According to HSE06//r2SCAN+rVV10, the removal of one surface atom as SiCl2(g) on Si(111) with a full top-site H termination (one H per top Si atom) after adsorbing 1.7 HCl per nm² (1.15 nm² slab cell) (remark: not checked against measurements; a rebuilt layer, which a real surface needn't reach; an upper bound) has an energy required for removal at the least strongly held site found, any ligands being taken from the surface of 4.35 eV.
At the rev-vdW-DF2//r2SCAN+rVV10 level, the removal of one surface atom as AlBr3(g) on HBr-modified α-Al$_2$O$_3$(0001) (10.2 molecules/nm² adsorbed on the bare surface) (1.37 nm² slab cell) (remark: not checked against measurements; a rebuilt layer, which a real surface needn't reach; an upper bound) shows an energy required for removal at the least strongly held site found, any ligands being taken from the surface of 0.94 eV.
According to RPBE//r2SCAN+rVV10, the removal of one surface atom as H2O(g) on reconstructed hydroxylated hexagonal La$_2$O$_3$(0001) with OH groups after adsorption of 1.7 HF/nm² (1.20 nm² slab cell) (remark: not checked against measurements; a rebuilt layer, which a real surface needn't reach; an upper bound) has an energy required for removal at the least strongly held site found, any ligands being taken from the surface of 0.56 eV.
According to RPBE//r2SCAN+rVV10, the removal of one surface atom as SiH3(g) on 4H-SiC(0001), with one H on each top Si atom, after adsorbing 2.0 HCl per nm² (0.98 nm² cell) (remark: not checked against measurements; a rebuilt layer, which a real surface needn't reach; an upper bound; on the hexagonally stacked one of this polytype's two terraces) has an energy required for removal at the least strongly held site found, any ligands being taken from the surface of 2.67 eV.